Calculated properties

CN4Si2 (#41), silver-on-silicon substitution, with the pure elements as reservoirs; rev-vdW-DF2 with HSE06 band edges (remark: not converged with the cell's size; not checked against measurements); formation energy with Fermi level in mid gap: 7.16 eV; most stable charge with Fermi level in mid gap: -2 e
2H-MoSe2, iodine-on-selenium substitution, with the pure elements as reservoirs; r2SCAN+rVV10 with HSE06 band edges (remark: not checked against measurements); formation energy with Fermi level in mid gap: 1.69 eV; most stable charge with Fermi level in mid gap: 1 e
rhombohedral FOY (#166), cobalt-on-yttrium substitution, with the pure elements as reservoirs; r2SCAN with HSE06 band edges (remark: not checked against measurements); formation energy with Fermi level in mid gap: 7.79 eV; most stable charge with Fermi level in mid gap: -1 e
rhombohedral LaAlO3 (R-3c), As on La's site, with the pure elements as reservoirs; HSE06 (remark: a hybrid suits this metal reservoir poorly; not checked against measurements); formation energy with Fermi level in mid gap: 8.03 eV; most stable charge with Fermi level in mid gap: 0.00 e; formation energy with Fermi level at valence band top (charge +2): 6.08 eV; formation energy with Fermi level at valence band top (charge 0): 8.03 eV; formation energy with Fermi level at valence band top (charge -1): 12.10 eV; formation energy with Fermi level at valence band top (charge -2): 16.66 eV
Pb2ZrTiO6 (R3m), interstitial H, with the pure elements as reservoirs; HSE06 (remark: a lower state may be missing; not checked against measurements); formation energy with Fermi level in mid gap: -0.10 eV
YAl3N4 (Cm), Ba on Al's site, an ordered alloy, on the 2a site with 4 N neighbours at a mean 1.96 Å, with the pure elements as reservoirs; r2SCAN with HSE06 band edges (remark: not converged with the cell's size; not checked against measurements); formation energy with Fermi level in mid gap: 2.91 eV; most stable charge with Fermi level in mid gap: -1 e
BiSbTe3 (#10), scandium-on-antimony substitution, an ordered alloy, with the pure elements as reservoirs; r2SCAN+rVV10 with HSE06 band edges (remark: an unsure finite-size correction; not checked against measurements); formation energy with Fermi level in mid gap: -3.11 eV; most stable charge with Fermi level in mid gap: 0.00 e
ordered Ga0.875Al0.125As (#216), germanium-on-arsenic substitution, an ordered alloy, on the 16e site with 4 Ga neighbours at a mean 2.46 Å, with the pure elements as reservoirs; HSE06 (remark: not checked against measurements); formation energy with Fermi level in mid gap: 1.16 eV; most stable charge with Fermi level in mid gap: -1 e; formation energy with Fermi level at valence band top (charge 0): 1.73 eV; formation energy with Fermi level at valence band top (charge -1): 1.91 eV
zinc-blende SZn, potassium-on-zinc substitution, with the pure elements as reservoirs; r2SCAN with HSE06 band edges (remark: not converged with the cell's size; not checked against measurements); formation energy with Fermi level in mid gap: 1.60 eV; most stable charge with Fermi level in mid gap: -1 e
ordered AlSb0.125As0.875 (#216), rhodium-on-aluminum substitution, an ordered alloy, on the 16e site with 3 As + 1 Sb neighbours at a mean 2.49 Å, in the growth that favours it most, with chemical potentials relative to the elements of -1.79 eV for Rh and -0.54 eV for Al; r2SCAN with HSE06 band edges (remark: not checked against measurements); formation energy with Fermi level in mid gap: 3.37 eV
GaAl3P4 (P-43m), interstitial Ni, an ordered alloy, with the pure elements as reservoirs; r2SCAN with HSE06 band edges (remark: a lower state may be missing; not checked against measurements); formation energy with Fermi level in mid gap: 1.06 eV; most stable charge with Fermi level in mid gap: 0.00 e
fluorite CaF2, cadmium-on-calcium substitution, with the pure elements as reservoirs; rev-vdW-DF2 with HSE06 band edges (remark: not checked against measurements); formation energy with Fermi level in mid gap: 5.44 eV; most stable charge with Fermi level in mid gap: 0.00 e
ordered Hf0.5Zr0.5O2 (#4), chromium interstitial, an ordered alloy, with the pure elements as reservoirs; rev-vdW-DF2 with HSE06 band edges (remark: a lower state may be missing; not checked against measurements); formation energy with Fermi level in mid gap: 2.48 eV; most stable charge with Fermi level in mid gap: 3 e
ordered Ga0.75Al0.25P (#215), lead-on-aluminum substitution, an ordered alloy, with the pure elements as reservoirs; HSE06 (remark: not checked against measurements); formation energy with Fermi level in mid gap: 2.63 eV; most stable charge with Fermi level in mid gap: 1 e; formation energy with Fermi level at valence band top (charge +1): 1.49 eV; formation energy with Fermi level at valence band top (charge 0): 3.28 eV; formation energy with Fermi level at valence band top (charge -1): 5.49 eV
ordered AlSb0.75As0.25 (#215), potassium interstitial, an ordered alloy, with the pure elements as reservoirs; HSE06 (remark: a lower state may be missing; not checked against measurements); formation energy with Fermi level in mid gap: 1.45 eV; most stable charge with Fermi level in mid gap: 1 e; formation energy with Fermi level at valence band top (charge +1): 0.73 eV
HfSiO4 (I41/amd), W on Hf's site, with the pure elements as reservoirs; r2SCAN with HSE06 band edges (remark: not checked against measurements); formation energy with Fermi level in mid gap: 7.04 eV; most stable charge with Fermi level in mid gap: 1 e
luzonite-type Ga0.75Al0.25As, argon interstitial, an ordered alloy, with the pure elements as reservoirs; r2SCAN with HSE06 band edges (remark: a lower state may be missing; not checked against measurements); formation energy with Fermi level in mid gap: 4.72 eV; most stable charge with Fermi level in mid gap: 0.00 e
bixbyite La2O3, carbon-on-lanthanum substitution, on the 24d site with 6 O neighbours at a mean 2.45 Å, with the pure elements as reservoirs; rev-vdW-DF2 with HSE06 band edges (remark: a lower state may be missing; not checked against measurements); formation energy with Fermi level in mid gap: 7.38 eV; most stable charge with Fermi level in mid gap: 1 e
ordered Sc0.125Al0.875N (#8), calcium-on-scandium substitution, an ordered alloy, with the pure elements as reservoirs; rev-vdW-DF2 with HSE06 band edges (remark: not checked against measurements); formation energy with Fermi level in mid gap: 3.07 eV; most stable charge with Fermi level in mid gap: -1 e
zinc-blende CdTe, potassium interstitial, with the pure elements as reservoirs; rev-vdW-DF2 with HSE06 band edges (remark: a lower state may be missing; not checked against measurements); formation energy with Fermi level in mid gap: -0.59 eV; most stable charge with Fermi level in mid gap: 1 e
tetragonal O3PbTi, erbium-on-titanium substitution, with the pure elements as reservoirs; r2SCAN with HSE06 band edges (remark: the guest's 4f shell is frozen; not checked against measurements); formation energy with Fermi level in mid gap: 0.38 eV; most stable charge with Fermi level in mid gap: -1 e
rutile O2Sn, silicon-on-oxygen substitution, with the pure elements as reservoirs; rev-vdW-DF2 with HSE06 band edges (remark: an unsure finite-size correction; not checked against measurements); formation energy with Fermi level in mid gap: -0.29 eV
cubic O3Y2, cobalt interstitial, with the pure elements as reservoirs; HSE06 (remark: a lower state may be missing; a hybrid suits this metal reservoir poorly; not checked against measurements); formation energy with Fermi level in mid gap: 1.45 eV; most stable charge with Fermi level in mid gap: 1 e; formation energy with Fermi level at valence band top (charge +4): -4.91 eV; formation energy with Fermi level at valence band top (charge +3): -4.84 eV; formation energy with Fermi level at valence band top (charge +2): -4.18 eV; formation energy with Fermi level at valence band top (charge +1): -1.38 eV
monoclinic As2Se3 (#14), cobalt interstitial, with chemical potentials relative to the elements of 0 eV for Co; r2SCAN+rVV10 with HSE06 band edges (remark: a lower state may be missing; not checked against measurements); formation energy with Fermi level in mid gap: 0.46 eV